- clean Ru(0001), surface Ru atom (bonded to 9 Ru, and to Ru of the adsorbate; level with the adsorbate-free surface's top heavy atom; one of 3 alike) beside intact adsorbed (benzene)(1,3-cyclohexadiene)ruthenium, adsorbed at a surface density of 0.99 × 10¹⁴ per cm²: r²SCAN+rVV10 (remark: partly dissociated, with a bond stretched by over 18%) lower end of the Ru–Ru bond-length range 2.56 Å, length of the longest ruthenium–ruthenium bond 2.97 Å, Ru–Ru(adsorbate) bond length 2.42 Å